Computed values

compound & space group & functional & result \\
\hline
monoclinic Ba7PtAu4 & No. 8 & DFT-r2SCAN & Bader volume averaged over Ba sites 34.3 Å^3; Bader volume averaged over Pt sites 43.3 Å^3; Bader volume averaged over Au sites 47.9 Å^3 \\
tetragonal ErAgTe2 & No. 113 & r2SCAN+rVV10 & Bader volume averaged over Ag sites 22.8 Å^3; Bader volume averaged over Er sites 16.6 Å^3; Bader volume averaged over Te sites 37.4 Å^3 \\
C18H16BNO4 & Cc & r2SCAN+rVV10 & Bader volume averaged over C sites 10.7 Å^3; Bader volume averaged over H sites 6.3 Å^3; Bader volume averaged over B sites 1.2 Å^3; Bader volume averaged over O sites 14.8 Å^3; Bader volume averaged over N sites 12.6 Å^3 \\
triclinic Cs2PaNp3O12 & No. 2 & r2SCAN+U & Bader volume averaged over Cs sites 41.8 Å^3; Bader volume averaged over Pa sites 16.0 Å^3; Bader volume averaged over Np sites 14.6 Å^3; Bader volume averaged over O sites 17.1 Å^3 \\